Simulation summary

ScZnAl2 (#123) / DFT-r2SCAN / ρ: 4.07 g/cm^3 / formation energy ΔEcp relative to the most competing phases: 3 meV per atom / cohesive energy of the solid: 3.62 eV per atom / DOS(EF): 0.29 per eV per atom
Na2SeO3 (#147), nonmagnetic calculation / DFT-r2SCAN / ρ: 3.45 g/cm^3 / cohesive energy of the solid: 3.76 eV per atom [measured: Na2SeO3 (monoclinic, P21/c): density 3.4 g/cm³]
Ta13W3 (#38) / DFT-r2SCAN / ρ: 17.13 g/cm^3 / formation energy ΔEcp relative to the most competing phases: 23 meV per atom / cohesive energy of the solid: 7.99 eV per atom / DOS(EF): 1.05 per eV per atom
Zr3Al2N (#213) / DFT-r2SCAN / ρ: 5.64 g/cm^3 / formation energy ΔEcp relative to the most competing phases: 55 meV per atom / cohesive energy of the solid: 5.81 eV per atom / DOS(EF): 0.45 per eV per atom
Tm2AgIn (#123) / DFT-r2SCAN / ρ: 9.73 g/cm^3 / formation energy ΔEcp relative to the most competing phases: -5 meV per atom / DOS(EF): 0.52 per eV per atom
Na2HgSiTe4 (#82) / r²SCAN+rVV10 / ρ: 4.73 g/cm^3 / formation energy ΔEcp relative to the most competing phases: 55 meV per atom / cohesive energy of the solid: 2.71 eV per atom
Ba8Sr7Bi8In8TiO48 (P1) / B3LYP / ρ: 6.92 g/cm^3 / formation energy ΔEcp relative to the most competing phases: 58 meV per atom
Ta2V3Ru (R-3m) / DFT-r2SCAN / ρ: 11.37 g/cm^3 / formation energy ΔEcp relative to the most competing phases: -37 meV per atom / cohesive energy of the solid: 6.32 eV per atom / DOS(EF): 0.68 per eV per atom
ZrTaTe4 (P-3m1) / r²SCAN+D4 / ρ: 7.38 g/cm^3 / formation energy ΔEcp relative to the most competing phases: 42 meV per atom / DOS(EF): 0.57 per eV per atom
Y2Ru2Al (Immm) / DFT-r2SCAN / ρ: 6.74 g/cm^3 / formation energy ΔEcp relative to the most competing phases: -10 meV per atom / cohesive energy of the solid: 5.39 eV per atom / DOS(EF): 0.68 per eV per atom
Ba2Ag(PO4)2 (#12) / r²SCAN+rVV10 / ρ: 4.45 g/cm^3 / formation energy ΔEcp relative to the most competing phases: 10 meV per atom / cohesive energy of the solid: 5.51 eV per atom
LaNi2Si (#63) / DFT-r2SCAN / ρ: 6.87 g/cm^3 / formation energy ΔEcp relative to the most competing phases: 40 meV per atom / cohesive energy of the solid: 5.09 eV per atom / DOS(EF): 0.67 per eV per atom
PbNi6Mn2Te3O18 (#176) / r²SCAN+U / ρ: 6.72 g/cm^3 / formation energy ΔEcp relative to the most competing phases: -15 meV per atom
Mg2GaPN4 (#31) / r²SCAN+rVV10 / ρ: 3.90 g/cm^3 / formation energy ΔEcp relative to the most competing phases: 35 meV per atom / cohesive energy of the solid: 4.70 eV per atom
KNbS2 (#194) / DFT-r2SCAN / ρ: 4.04 g/cm^3 / formation energy ΔEcp relative to the most competing phases: -5 meV per atom / cohesive energy of the solid: 4.69 eV per atom
Pd5Sn2 (#72) / DFT-r2SCAN / ρ: 10.88 g/cm^3 / formation energy ΔEcp relative to the most competing phases: 16 meV per atom / cohesive energy of the solid: 4.36 eV per atom / DOS(EF): 0.41 per eV per atom
Rb2PdF5 (#123) / r²SCAN+rVV10 / ρ: 4.15 g/cm^3 / formation energy ΔEcp relative to the most competing phases: 9 meV per atom / cohesive energy of the solid: 3.70 eV per atom
GdMoB4 (#55) / DFT-r2SCAN / ρ: 7.65 g/cm^3 / formation energy ΔEcp relative to the most competing phases: -32 meV per atom / cohesive energy of the solid: 6.37 eV per atom
NdAsO4 (#141) / r²SCAN+rVV10 / ρ: 5.52 g/cm^3 / formation energy ΔEcp relative to the most competing phases: 20 meV per atom
C15 LaMg2 (#227) / DFT-r2SCAN / ρ: 3.66 g/cm^3 / formation energy ΔEcp relative to the most competing phases: -7 meV per atom / cohesive energy of the solid: 2.60 eV per atom / DOS(EF): 0.74 per eV per atom [measured: density 3.677 g/cm³]
Ag16Ga7Al8VS32 (#82) / r²SCANh / ρ: 4.25 g/cm^3 / formation energy ΔEcp relative to the most competing phases: 6 meV per atom
Bi8Zn16NbV7O48 (#1) / DFT-r2SCAN / ρ: 6.24 g/cm^3 / formation energy ΔEcp relative to the most competing phases: 13 meV per atom / cohesive energy of the solid: 4.64 eV per atom
Al4As2O9 (Pbam) / DFT-r2SCAN / ρ: 3.95 g/cm^3 / formation energy ΔEcp relative to the most competing phases: -3 meV per atom / cohesive energy of the solid: 5.68 eV per atom
Zr3N2 (C2/m) / DFT-r2SCAN / ρ: 6.85 g/cm^3 / cohesive energy of the solid: 6.93 eV per atom / DOS(EF): 0.433 per eV per atom